Simulation summary

At the LAK on r²SCAN geometries level, an H atom (neighbours Zn at 1.62 Å (which has 3 O), Ga at 1.68 Å (4 O); nearest O at 2.46 and 2.48 Å) at interstitial H (charge -1; as H on metal; nearest metals Zn at 1.6 Å, Ga at 1.7 Å, Zn at 3.0 Å, Zn at 3.2 Å and Ga at 3.3 Å) in amorphous InGaZnO4 (remark: such values missed their lab check, which had only other elements; a learned potential made the glass; usually not the lowest form at this charge) shows a C_Q (e²qQ/h) of ²H of 0.082 MHz and an EFG tensor asymmetry of 0.37.